Computed values

m-ZrO2(-111) fluorinated to 18.0 F per nm², reaction Zr* + 4 F* + 4 CH3OH(g) → Zr vacancy + Zr(OCH3)4(g) + 4 HF(g) at a top Zr atom (originally bonded to 6 F; already out on the surface, 6.4 Å from its lattice site), in a rebuilt form of the surface, 1.33 nm² cell | HSE06-D3(BJ)//r2SCAN+rVV10 (remark: r2SCAN+rVV10 missed its lab check on which materials etch; the surface has many rebuilt forms, and lower ones may exist; the surface is metastable, as it has a lower form) | overall reaction energy per atom removed 4.19 eV
amorphous ZrF4, reaction Zr* + 4 F* + Zn(C2H5)2(g) → Zr vacancy + ZrF3(C2H5)(g) + ZnF(C2H5)(g) at a top Zr atom (originally bonded to 6 F), 1.39 nm² cell | ωB97M-V//r2SCAN+rVV10 (remark: r2SCAN+rVV10 missed its lab check on which materials etch; one site of one small amorphous model) | overall reaction energy per atom removed 4.12 eV